| crystal | space group | method | remark | energy of mixing from LaAlTa2O8 and LaAlNb2O8 in the P2 structure [meV/atom] |
|---|---|---|---|---|
| LaAlTaNbO8 | P2 | r²SCAN | doubtful: the cell and its end members may not have kept one structure | -1.331 |